## Rh3Cd2P in P4_132, no. 213
r2SCAN meta-GGA results
magnetic moment: 0.00 μB/atom

## Sr11Pb4W3N12 in R3
r²SCAN+rVV10 results
magnetic moment: 0.00 μB/atom

## Cs2Cu2SnSe2S2 in Ima2, no. 46
r²SCAN+rVV10 results
magnetic moment: 0.00 μB/atom

## ordered Sn0.5Ge0.5Se in R3m, no. 160
r²SCAN+rVV10 results
magnetic moment: 0.00 μB/atom

## Ta6CN in P-31c
r2SCAN meta-GGA results
magnetic moment: 0.00 μB/atom

## LaTe3 in Cmcm
r²SCAN+rVV10 results
magnetic moment: 0.00 μB/atom

## LiSr7Ir16O48 in Cm
r2SCAN meta-GGA results
remark: the magnetic order is undecided
magnetic moment: 0.02 μB/atom

## Mg3Zn12AlOF31 in Cm
r²SCAN+rVV10 results
magnetic moment: 0.00 μB/atom

## FeNiAs2 in Pmma
r2SCAN meta-GGA results
magnetic moment: 0.00 μB/atom

## Li2Ca2Pd2H in P-4m2, no. 115
r2SCAN meta-GGA results
magnetic moment: 0.00 μB/atom

## half-Heusler TiPtSn
r²SCAN+rVV10 results
magnetic moment: 0.00 μB/atom

## Nd2Se2S in Pnma, no. 62
r²SCAN+rVV10 results
remark: 4f moments left out
magnetic moment: 0.00 μB/atom

## LuY2CuO6 in Cmme, no. 67
r2SCAN meta-GGA results
magnetic moment: 0.00 μB/atom

## Hg3(HF)2(OH)3F3 in P2_1, no. 4
r²SCAN+rVV10 results
magnetic moment: 0.00 μB/atom

## MnFe5Al2 in P-4m2
r2SCAN meta-GGA results
magnetic moment: 1.88 μB/atom

## RbLaSe2 in R-3m, no. 166
r²SCAN+rVV10 results
magnetic moment: 0.00 μB/atom

## Ta9TlGaTe4 in P4/mmm, no. 123
r2SCAN meta-GGA results
magnetic moment: 0.00 μB/atom

## Sc5AgHg2 in I4/mcm, no. 140
r2SCAN meta-GGA results
remark: the magnetic order is undecided
magnetic moment: 0.30 μB/atom

## BaThSbS in P4/nmm, no. 129
r²SCAN+rVV10 results
magnetic moment: 0.00 μB/atom

## NaGaSi2N4 in I-4
HSE06 hybrid DFT results
magnetic moment: 0.00 μB/atom

## RbLa4InTe4 in P-3m1, no. 164
r²SCAN+rVV10 results
magnetic moment: 0.00 μB/atom

## CoPdSn2Te2 in Pca21
r2SCAN meta-GGA results
magnetic moment: 0.00 μB/atom

## BiGeTe2 in P-3m1
r²SCAN+rVV10 results
magnetic moment: 0.00 μB/atom

## TaW7C8 in P-6m2, no. 187
r2SCAN meta-GGA results
magnetic moment: 0.00 μB/atom

## Ca3Ga3Ge2SbO14 in P321, no. 150
r2SCAN meta-GGA results
magnetic moment: 0.00 μB/atom

## Ta2Os5GeB2 in P4/mbm, no. 127
r2SCAN meta-GGA results
magnetic moment: 0.00 μB/atom

## Lu2SCl4 in P-1, no. 2
r2SCAN meta-GGA results
magnetic moment: 0.00 μB/atom

## CoOs3Si4 in R3, no. 146
r2SCAN meta-GGA results
remark: the magnetic order is undecided
magnetic moment: 0.13 μB/atom

## CaY2MgAl2Hf2O12 in I-42d, no. 122
r2SCAN meta-GGA results
magnetic moment: 0.00 μB/atom

## TaNi5Pb2 in I4/mmm, no. 139
r2SCAN meta-GGA results
magnetic moment: 0.00 μB/atom

## Mg2ScSbO6 in R-3, no. 148
r2SCAN meta-GGA results
magnetic moment: 0.00 μB/atom

## Bi7MoO8(NO3)8 in Cm, no. 8
r²SCAN+rVV10 results
magnetic moment: 0.00 μB/atom